First-principles data

## 1T-TiS2, Al_Ti, 1 in 9
optB88-vdW results
remark: doubtful: it includes the strain energy of another functional's geometry
substitution energy E_sub: 1.94 eV

## Ge3Si3N8 [P-6, No. 174], C_N (next to 3 Ge), 1 in 16
LDA results
remark: doubtful: it includes the strain energy of another functional's geometry
substitution energy E_sub: 3.58 eV

## Y2Sc3N5 [C2/m, No. 12], Zr_Sc (site 1 of 2), 1 in 9
GGA-PBE results
remark: doubtful: it includes the strain energy of another functional's geometry
substitution energy E_sub: -0.50 eV

## MoGeSi [I4mm, No. 107], Al_Si, 1 in 9
GGA-PBEsol results
substitution energy E_sub: 0.18 eV

## ZrTiSi2 [Pmn21], Ge substituting for Si (next to 2 Si, 4 Ti and 3 Zr), 1 in 16
GGA-PBE results
substitution energy E_sub: 0.35 eV

## InAlSb2 [I-42d, No. 122], Si_Sb, 1 in 16
GGA-PBE results
remark: doubtful: it includes the strain energy of another functional's geometry
substitution energy E_sub: 1.07 eV

## BaLaAuSi3 [Amm2], As substituting for Si (site 1 of 6), 1 in 12
r²SCAN results
substitution energy E_sub: -0.86 eV

## Cu2O [Pn-3m, No. 224], N_O, 1 in 8
GGA-PBE results
remark: doubtful: it includes the strain energy of another functional's geometry
substitution energy E_sub: 2.48 eV

## Hf3Ta2S6Se4 [P3m1], As substituting for Se (site 4 of 4), 1 in 12
PBE+D3(BJ) results
substitution energy E_sub: 1.97 eV

## MgHg4Te5 [F222, No. 22], Ga_Hg (site 1 of 2), 1 in 12
LDA results
remark: doubtful: it includes the strain energy of another functional's geometry
substitution energy E_sub: 0.16 eV

## AsSbSe3 [Pnma, No. 62], Mg_Sb, 1 in 8
optB86b-vdW results
remark: doubtful: it includes the strain energy of another functional's geometry
substitution energy E_sub: -1.27 eV

## Zr2S3Se [P3m1, No. 156], P_S (site 2 of 3), 1 in 12
LDA results
substitution energy E_sub: 2.08 eV

## GaAl5N6 [Cm, No. 8], Sn_Al (site 2 of 5), 1 in 10
LAK results
remark: doubtful: it includes the strain energy of another functional's geometry
substitution energy E_sub: 6.18 eV

## Y2Te5 [P2_1/m, No. 11], P_Te (site 4 of 5), 1 in 20
LDA results
remark: doubtful: it includes the strain energy of another functional's geometry
substitution energy E_sub: 1.76 eV

## MgAl2HfO6 [Imm2], Bi substituting for Mg, 1 in 4
WC results
remark: doubtful: it includes the strain energy of another functional's geometry
substitution energy E_sub: 5.79 eV

## SnGe2Si3N8 [C2, No. 5], Ga_Si (site 2 of 2), 1 in 6
r²SCAN results
substitution energy E_sub: 3.16 eV

## D022 TiAl3 [I4/mmm], Nb substituting for Ti, 1 in 9
SevenNet-l3i5 (machine-learned potential) results
substitution energy E_sub: 0.03 eV

## RuCuAl4 [I422], Ni substituting for Cu, 1 in 4
GGA-PBEsol results
substitution energy E_sub: -0.80 eV

## tetragonal BaO2 [I4/mmm], Lu substituting for Ba, 1 in 8
GGA-PBEsol results
substitution energy E_sub: -0.84 eV

## LaY4N5 [R-3m, No. 166], Se_N (site 2 of 3), 1 in 15
GGA-PBE results
substitution energy E_sub: 0.42 eV

## Cd2ZnS3 [P3m1, No. 156], Al_Zn, 1 in 4
GGA-PBE results
substitution energy E_sub: 0.37 eV

## CaMnSi [P4/nmm, No. 129], Ge_Si, 1 in 8
SevenNet-0 (machine-learned potential) results
substitution energy E_sub: -0.01 eV

## Ga2AlAsSb2 [Imm2, No. 44], Sn_Al, 1 in 5
GGA-PBEsol results
substitution energy E_sub: 1.07 eV

## BiSbBr6 [R3, No. 146], Si_Bi, 1 in 4
PET-OMat-S+D3(BJ) (machine-learned potential) results
substitution energy E_sub: 1.26 eV